Calculated properties

Within DFT-r2SCAN, hexagonal Hf6RhBi2 (P-62m, No. 189) is found to have a 450 nm reflectance of 49 %, a 550 nm reflectance of 54 %, a 633 nm reflectance of 55 % and a 650 nm reflectance of 57 %.
Within DFT-r2SCAN, trigonal HfTa4Nb (P-3m1, No. 164) is found to have a total DOS at the Fermi energy calculated with SOC of 1.38 per eV per atom and a cohesive energy including spin-orbit coupling of 7.00 eV per atom.
Within DFT-r2SCAN, tetragonal Fe3Ni12Pt (P4/mmm, No. 123) is found to have a Fe 3d orbital occupancy per atom of 6.6, an occupied Fe 3d band center relative to the Fermi level of -3.73 eV, a Ni 3d orbital occupancy per atom of 8.8, an occupied Ni 3d band center relative to the Fermi level of -2.41 eV, a Pt 5d orbital occupancy per atom of 9.1 and an occupied Pt 5d band center relative to the Fermi level of -3.91 eV.
Within DFT-r2SCAN, orthorhombic KY(SeO3)2 (Pnma, No. 62) is found to have an average volume of potassium atoms by Bader partitioning of 20.1 Å3, an average volume of yttrium atoms by Bader partitioning of 12.6 Å3, an average volume of selenium atoms by Bader partitioning of 17.1 Å3 and an average volume of oxygen atoms by Bader partitioning of 16.7 Å3.
Within DFT-r2SCAN, tetragonal La2AgO4 (I4/mmm, No. 139) is found to have an O 2p orbital occupancy per atom of 4.8 and an occupied O 2p band center relative to the Fermi level of -2.47 eV.
monoclinic LiSr2PuSe4 (P2/m, No. 10) was studied in DFT-HSE06, where its calculated band gap Eg equals 1.9 eV.
C7H8BrNO2 (P21/c) was studied in r²SCAN+rVV10, where its energy separation between the two highest valence bands equals 0.00 eV.
Within DFT-r2SCAN, Mn2Ni9Bi (P4/mmm) is found to have a plasma energy of 4.28 eV, a root mean square (RMS) electron velocity on the Fermi surface of 4.02 ×10⁵ m/s, a ρ·λ of 14.0 ×10⁻¹⁶ Ω m², a lowest plasma frequency ωp of 4.05 eV, an ωp,max of 4.39 eV and a resistivity × MFP along the best axis of 12.7 ×10⁻¹⁶ Ω m².